DFT results

the gas-phase dissociation Cu(acac)(PMe3)⁺ → Cu(PMe3)⁺ + acac, acac: acetylacetonato
functional: ωB97M-V//ωB97X-D3(BJ)
remark: not checked against measurements; the double hybrid and the other functionals disagree
dissociation energy at 0 K: 2.76 eV

wurtzite zinc oxide [#186], complex formed by a Zn monovacancy and an Ag substitutional on Zn (V<sub>Zn</sub>–Ag<sub>Zn</sub>), charge +1, spin 1, about C1 symmetry, nucleus: O with 3 Zn at 1.97 to 1.99 Å and 1 Ag at 2.25 Å, 6.25 Å from the atom with the most spin
functional: HSE06
remark: the ground state is unsure
principal ¹⁷O hyperfine value (smallest in size): 4.89 MHz
principal ¹⁷O hyperfine value (middle in size): 5.32 MHz
principal ¹⁷O hyperfine value (largest in size): 44.5 MHz
core-polarization part of the isotropic ¹⁷O hyperfine coupling: -11.4 MHz